* AlN(10-10), with one NH2 on each top Al and one H on each top N, surface N atom (bonded to Al, and to Ta of the adsorbate; accepting 2 H bonds from N; level with the adsorbate-free surface's top heavy atom) beside the adsorbed product of the step N-H* + N-Ta(NH2)4* → (N)2Ta(NH2)3* + NH3 (earlier: TaCl5 binds at N-H and loses Cl as HCl, then NH3 replaces the grafted group's Cl with NH2, releasing HCl (four times)), coverage 1.08 per nm²: r2SCAN+rVV10 (remark: one NH2 had gained or lost an atom beforehand, which the equation doesn't show; the product may have lower forms) r(N-Al) 1.81 Å, r(N_surf–Ta_ads) 1.80 Å, shortest H···acceptor distance among hydrogen bonds accepted from N 2.24 Å